Calculated properties

Calculations on a C atom (bonded to H and 2 C) of intact adsorbed acetylacetone (enol) on (2×2)-O_hcp/Ru(0001) at θ_O = 0.25 (adsorption density 0.99 nm⁻²) with PBEsol ΔSCF on r2SCAN+rVV10 geometries (remark: not checked against measurements) yield a core-level C 1s binding-energy shift (relative to C bonded to H and 2 C in gaseous Hacac, after adding the adsorbate-free surface's work function) of -0.61 eV. With r2SCAN ΔSCF on r2SCAN+rVV10 geometries, we obtain for a C atom (bonded to H and 2 C, and to Si and Co of the surface; one of 6 alike) of intact adsorbed benzene on clean Si-Co-Si trilayer-terminated CoSi$_2$(111) (adsorption density 0.91 nm⁻²) (remark: not checked against measurements) a core-level C 1s binding-energy shift (relative to C bonded to H and 2 C in gaseous C6H6, after adding the adsorbate-free surface's work function) of -0.21 eV, an initial-state part of the C 1s shift (relative to C bonded to H and 2 C in gaseous C6H6, after adding the adsorbate-free surface's work function) of 2.77 eV and a final-state (screening) part of the C 1s shift (relative to C bonded to H and 2 C in gaseous C6H6, after adding the adsorbate-free surface's work function) of -2.98 eV. With PBEsol ΔSCF on r2SCAN+rVV10 geometries, we obtain for a C atom (in C6H17HfN2Se; bonded to 3 H and C; one of 2 alike) of the adsorbed product of the step O-Hf(NEtMe)3* + H2Se → O-Hf(NEtMe)2(SeH)* + HNEtMe (earlier: Hf(NEtMe)4 binds at O-H and loses NEtMe as HNEtMe) on α-cristobalite SiO$_2$(101) slab with single (Q3) silanols at a coverage of 4.9 nm⁻² (adsorption density 0.61 nm⁻²) (remark: not checked against measurements; the product may have lower forms) a BE(C 1s) − BE(C 1s of C bonded to 3 H and one C in Hf(NEtMe)4 gas) of -0.42 eV. With HSE06 ΔSCF on r2SCAN+rVV10 geometries, we obtain for a C atom (in C2H5; bonded to 3 H and C) of reacted GaEt3 (split into C4H10Ga (on Si) and C2H5 (on Si)) on unpassivated silicon (100) in the p(2×2) tilted-dimer structure (adsorption density 0.85 nm⁻²) (remark: not checked against measurements; other products may be lower) a ΔBE(C 1s) vs. C bonded to 3 H and C in GaEt3(g) of -0.55 eV. With PBEsol ΔSCF on r2SCAN+rVV10 geometries, we obtain for a C atom (bonded to H and 2 N) of intact adsorbed imidazole on hydroxylated m-HfO$_2$($\bar{1}$11) slab with 2.3 singly coordinated and 2.3 bridge-bonded OH groups per nm² of surface (adsorption density 0.76 nm⁻²) (remark: not checked against measurements) a core-level C 1s binding-energy shift (relative to C bonded to H and 2 N in gaseous imidazole) of 0.24 eV. With PBEsol ΔSCF on r2SCAN+rVV10 geometries, we obtain for a C atom (bonded to 2 H, C and S) of intact adsorbed BuSH on bare Ir(111) slab (adsorption density 0.98 nm⁻²) (remark: not checked against measurements) a core-level C 1s binding-energy shift (relative to C bonded to 2 H, C and S in gaseous BuSH, after adding the adsorbate-free surface's work function) of -0.91 eV. Calculations on a C atom (bonded to 2 H and 2 C; C-C 1.52 Å) of intact adsorbed BuSH on O(2×1)/Mo(110) with threefold-hollow adsorption at θ_O = 0.5 (adsorption density 0.89 nm⁻²) with r2SCAN ΔSCF on r2SCAN+rVV10 geometries (remark: not checked against measurements; at best metastable, as a reacted form is lower; the hole is probably overscreened in this small cell) yield a core-level C 1s binding-energy shift (relative to C bonded to 2 H and 2 C in gaseous BuSH, 1.52 and 1.53 Å from its heavy neighbours, after adding the adsorbate-free surface's work function) of -0.62 eV and a final-state (screening) part of the C 1s shift (relative to C bonded to 2 H and 2 C in gaseous BuSH, 1.52 and 1.53 Å from its heavy neighbours, after adding the adsorbate-free surface's work function) of -1.58 eV. Calculations on a C atom (bonded to 3 H and Si) of intact adsorbed SiMeCl3 on amorphous Al2O3 with 7.2 OH per nm² (coverage 0.90 per nm²) with r2SCAN ΔSCF on r2SCAN+rVV10 geometries (remark: not checked against measurements; one small patch, and a learned potential made the glass; the surface is metastable, as it has a lower form; at best metastable, as a reacted form is lower; a bond of the surface opens) yield a core-level C 1s binding-energy shift (relative to C bonded to 3 H and Si in gaseous SiMeCl3) of -1.78 eV, an initial-state part of the C 1s shift (relative to C bonded to 3 H and Si in gaseous SiMeCl3) of -0.92 eV and a final-state (screening) part of the C 1s shift (relative to C bonded to 3 H and Si in gaseous SiMeCl3) of -0.86 eV. With HSE06 ΔSCF, we obtain for a C atom (bonded to 3 Si at 1.79 to 1.80 Å; 2.0 Å from the defect's centre; 3.1 Å into the 4H-SiC from the interface at the C face (000-1) of 4H-SiC) at a Si vacancy (charge -2; spin moment 2 μB; 3.9 Å into the 4H-SiC from the interface at the C face (000-1) of 4H-SiC) in a stack of model 4 of the polar SiO$_2$/4H-SiC interfaces (remark: atoms' shifts narrowly missed their lab check; one small model of the interface; the mean of any spin-split line) a C 1s core-level shift relative to the mean binding energy inside defect-free 4H-SiC of -2.47 eV. With RPBE ΔSCF on r2SCAN+rVV10 geometries, we obtain for a C atom (in C3H9Si; bonded to 3 H and Si) of reacted SiHMe3 (split into C3H9Si (on W) and H (on W)) on bare W(110) slab (adsorption density 0.88 nm⁻²) (remark: not checked against measurements; other products may be lower) a core-level C 1s binding-energy shift (relative to C bonded to 3 H and Si in gaseous SiHMe3, after adding the adsorbate-free surface's work function) of -1.39 eV. Calculations on a C atom (in a molecule with no bond to the surface; bonded to H, 2 C and Ru; one of 8 alike) of intact adsorbed Ru(EtCp)2 on bare, unpassivated (110) NiAl (adsorption density 1.08 nm⁻²) with RPBE ΔSCF on r2SCAN+rVV10 geometries (remark: not checked against measurements; the hole is probably overscreened in this small cell) yield a C 1s XPS chemical shift vs. C bonded to H, 2 C and Ru in the free Ru(EtCp)2 molecule (non-hydrogen neighbours at 1.43, 1.43 and 2.18 Å), after addition of the work function of the adsorbate-free surface of -0.91 eV. Calculations on a C atom (bonded to 3 H and Si; C-Si 1.86 Å; one of 5 alike) of intact adsorbed SiMe3(NHSiMe3) on bare amorphous InGaZnO4 (coverage 0.86 per nm²) with r2SCAN ΔSCF on r2SCAN+rVV10 geometries (remark: not checked against measurements; one small patch, and a learned potential made the glass; a bond of the surface opens) yield a core-level C 1s binding-energy shift (relative to C bonded to 3 H and Si in gaseous SiMe3(NHSiMe3)) of 0.30 eV, an initial-state part of the C 1s shift (relative to C bonded to 3 H and Si in gaseous SiMe3(NHSiMe3)) of 1.40 eV and a final-state (screening) part of the C 1s shift (relative to C bonded to 3 H and Si in gaseous SiMe3(NHSiMe3)) of -1.10 eV. With r2SCAN ΔSCF on r2SCAN+rVV10 geometries, we obtain for a C atom (bonded to O and Mo; one of 6 alike) of intact adsorbed Mo(CO)6 on hydroxylated monoclinic ZrO2(-111), with 4.5 bridging OH per nm² (coverage 0.75 per nm²) (remark: not checked against measurements; less sure, as electrons probably drifted into a level that the hole pulls down) a core-level C 1s binding-energy shift (relative to C bonded to O and Mo in gaseous hexacarbonylmolybdenum) of -0.61 eV and a final-state (screening) part of the C 1s shift (relative to C bonded to O and Mo in gaseous hexacarbonylmolybdenum) of -0.91 eV. With PBEsol ΔSCF on r2SCAN+rVV10 geometries, we obtain for a C atom (in C2H6In; bonded to 3 H and In; one of 2 alike) of the adsorbed product of the step O-H* + InMe3 → O-InMe2* + CH4 on hydroxylated wurtzite ZnO(0001) surface with 5.6 OH per nm² in bridge sites (adsorption density 0.92 nm⁻²) (remark: not checked against measurements; the slab has an unscreened polarization field; the product may have lower forms) an E$_B$(C 1s) − E$_B$(C 1s, C bonded to 3 H and In in gas-phase InMe3) of -2.30 eV.